Simulation summary

[r2SCAN] Mn3SnN [R-3m], +1.6% biaxial strain in the (0001) plane: calculated bandgap energy = 0.00 eV
[HSE06@PBE] PbZrO₃ [Amm2], (010) biaxial strain, ε∥ = +1.6%, ε⊥ = 0: calculated bandgap energy = 3.74 eV